Calculated properties

1. polar orthorhombic (Pca21) Hf₀.₂₅Zr₀.₇₅O₂ with Ge on 6.25% of the cation sites, σ = 0, Zr₂₃Hf₇Ge₂O₆₄ SQS (one configuration), homogeneous P reversal through P4_2/nmc: r²SCAN+rVV10 mean anion travel with respect to the cation sublattice 0.478 Å, average dynamical charge per anion along the switching path -1.94 e
2. polar orthorhombic (Pca21) HfO2 with Nb on 3.12% of the cation sites and N on 1.56% of the anion sites, stress-free, one quasi-random Hf31NbO63N cell, uniform polarization reversal with the polar and spacer layers swapping roles: r²SCAN+rVV10 mean anion travel with respect to the cation sublattice 0.573 Å, average dynamical charge per anion along the switching path -1.96 e
3. polar orthorhombic (Pca21) HfO₂ with Sn on 18.8% of the cation sites, σ = 0, Hf₂₆Sn₆O₆₄ SQS (one configuration), homogeneous P reversal through P4_2/nmc: r²SCAN+rVV10 (remark: the tetragonal structure is distorted) mean anion travel with respect to the cation sublattice 0.526 Å, average dynamical charge per anion along the switching path -1.91 e
4. polar orthorhombic (Pca21) HfO2, (011) film at -2% biaxial strain, uniform polarization reversal with oxygen crossing the cation planes, through Pbcm: r²SCAN+rVV10 mean anion travel with respect to the cation sublattice 0.664 Å, average dynamical charge per anion along the switching path -2.02 e
5. polar orthorhombic (Pca21) HfO2 with Sc on 18.8% of the cation sites and compensating vacancies on 4.69% of the O sites, stress-free, one quasi-random Hf26Sc6O61 cell, uniform polarization reversal with the polar and spacer layers swapping roles: r²SCAN+rVV10 (remark: the polar phase is strongly distorted; a more distorted form of the stress-free polar phase is lower) mean anion travel with respect to the cation sublattice 0.408 Å, average dynamical charge per anion along the switching path -1.99 e
6. polar orthorhombic (Pca21) ZrO2 with Sc on 3.12% of the cation sites and Ta on 3.12% of the cation sites, stress-free, one quasi-random Zr30ScTaO64 cell, uniform polarization reversal with oxygen crossing the cation planes, through Pbcm: r²SCAN+rVV10 mean anion travel with respect to the cation sublattice 0.696 Å, average dynamical charge per anion along the switching path -2.02 e
7. Gd,Ti-codoped polar orthorhombic (Pca2_1) ZrO₂ with Gd on 6.25% and Ti on 3.12% of the cation sites and compensating vacancies on 1.56% of the O sites, fully relaxed at zero stress, one Zr₂₉Gd₂TiO₆₃ special quasirandom structure, uniform switching path that exchanges the polar and spacer layers: r²SCAN+rVV10 mean anion travel with respect to the cation sublattice 0.516 Å, average dynamical charge per anion along the switching path -1.97 e
8. polar orthorhombic (Pca21) Hf₀.₅Zr₀.₅O₂ with Ti on 6.25% of the cation sites, (001) epitaxial film, biaxial strain of 0%, alloy modelled by one Hf₁₅Zr₁₅Ti₂O₆₄ SQS, spatially uniform switching where the spacer layers turn polar and the polar layers turn into spacers: r²SCAN+rVV10 mean anion travel with respect to the cation sublattice 0.564 Å, average dynamical charge per anion along the switching path -1.96 e
9. La,Si-codoped polar orthorhombic (Pca2_1) Hf₀.₅Zr₀.₅O₂ with La on 6.25% and Si on 3.12% of the cation sites and compensating vacancies on 1.56% of the O sites, fully relaxed at zero stress, one Zr₁₅Hf₁₄La₂SiO₆₃ special quasirandom structure, uniform switching path that exchanges the polar and spacer layers: r²SCAN+rVV10 (remark: includes an atom's hop to another site) mean anion travel with respect to the cation sublattice 0.539 Å, average dynamical charge per anion along the switching path -1.96 e
10. Y-doped, O-deficient Pca2_1 Hf₀.₅Zr₀.₅O₂ with Y on 6.25% of cation sites and O vacancies on 1.56% (charge-compensating) plus 1.56% (uncompensated) of the O sites, fully relaxed at zero stress, one Hf₁₅Zr₁₅Y₂O₆₂ special quasirandom structure, uniform switching path that exchanges the polar and spacer layers: r²SCAN+rVV10 (remark: an electronic state is unsure) mean anion travel with respect to the cation sublattice 0.539 Å, average dynamical charge per anion along the switching path -1.83 e
11. Pca2₁ ZrO₂ with 3.12% Sr on cation sites, compensated by vacancies on 1.56% of O sites, ε = -1% (biaxial), (001) film, Zr₃₁SrO₆₃ SQS supercell, uniform P reversal along the tetragonal-mediated path: r²SCAN+rVV10 mean anion travel with respect to the cation sublattice 0.541 Å, average dynamical charge per anion along the switching path -2.02 e
12. Gd/F co-substituted polar orthorhombic ZrO₂, Gd at 3.12% of the cation sublattice and F at 1.56% of the anion sublattice, fully relaxed, one Zr₃₁GdO₆₃F SQS, uniform shift-across (SA) switching path through Pbcm, O passing through the cation planes: r²SCAN+rVV10 mean anion travel with respect to the cation sublattice 0.702 Å, average dynamical charge per anion along the switching path -1.99 e
13. Pca2₁ ZrO₂ with 3.12% Mg on cation sites, compensated by vacancies on 1.56% of O sites, (001) epitaxial film, biaxial strain of +3%, alloy modelled by one Zr₃₁MgO₆₃ SQS, spatially uniform switching where the spacer layers turn polar and the polar layers turn into spacers: r²SCAN+rVV10 mean anion travel with respect to the cation sublattice 0.441 Å, average dynamical charge per anion along the switching path -1.84 e
14. (Mg, Hf)-codoped w-GaN with Mg on 25% and Hf on 25% of cation sites, stress-free, one Ga₂₄Mg₁₂Hf₁₂N₄₈ SQS, homogeneous ferroelectric reversal along the path through the layered-hexagonal nonpolar reference: r²SCAN+rVV10 mean anion travel with respect to the cation sublattice 1.134 Å, average dynamical charge per anion along the switching path -3.01 e
15. Pca2₁ Hf₀.₅Zr₀.₅O₂ with 6.25% La on cation sites, compensated by vacancies on 1.56% of O sites, (111)-oriented film at -3% epitaxial strain, biaxial, one Hf₁₅Zr₁₅La₂O₆₃ special quasirandom structure, uniform switching through the Pbcm phase, oxygen ions passing through the cation planes: r²SCAN+rVV10 mean anion travel with respect to the cation sublattice 0.645 Å, average dynamical charge per anion along the switching path -2.03 e
16. polar orthorhombic (Pca21) ZrO2 with Al on 3.12% of the cation sites and Ta on 3.12% of the cation sites, stress-free, one quasi-random Zr30AlTaO64 cell, uniform polarization reversal with the polar and spacer layers swapping roles: r²SCAN+rVV10 mean anion travel with respect to the cation sublattice 0.540 Å, average dynamical charge per anion along the switching path -1.97 e
17. Pca2₁ ZrO₂ with 6.25% Y on cation sites, compensated by vacancies on 1.56% of O sites, (001) epitaxial film, biaxial strain of 0%, alloy modelled by one Zr₃₀Y₂O₆₃ SQS, spatially uniform switching where the spacer layers turn polar and the polar layers turn into spacers: r²SCAN+rVV10 mean anion travel with respect to the cation sublattice 0.524 Å, average dynamical charge per anion along the switching path -1.97 e
18. Pca2₁ HfO₂ with 6.25% Gd on cation sites, compensated by vacancies on 1.56% of O sites, σ = 0, Hf₃₀Gd₂O₆₃ SQS (one configuration), homogeneous P reversal through P4_2/nmc: r²SCAN+rVV10 (remark: the tetragonal structure is distorted) mean anion travel with respect to the cation sublattice 0.537 Å, average dynamical charge per anion along the switching path -1.94 e
19. ZrO₂ (Pca2₁), +3% biaxially strained (111) film, homogeneous polarization reversal, O ions traversing the metal planes, Pbcm path: r²SCAN+rVV10 mean anion travel with respect to the cation sublattice 0.804 Å, average dynamical charge per anion along the switching path -2.03 e
20. polar orthorhombic (Pca21) ZrO₂ with Ge on 6.25% of the cation sites, (001)-oriented film at +2% epitaxial strain, biaxial, one Zr₃₀Ge₂O₆₄ special quasirandom structure, uniform switching through the Pbcm phase, oxygen ions passing through the cation planes: r²SCAN+rVV10 mean anion travel with respect to the cation sublattice 0.850 Å, average dynamical charge per anion along the switching path -2.07 e
21. polar orthorhombic (Pca21) ZrO2 with Y on 6.25% of the cation sites and compensating vacancies on 1.56% of the O sites, stress-free, one quasi-random Zr30Y2O63 cell, uniform polarization reversal with the polar and spacer layers swapping roles: r²SCAN+rVV10 mean anion travel with respect to the cation sublattice 0.523 Å, average dynamical charge per anion along the switching path -1.97 e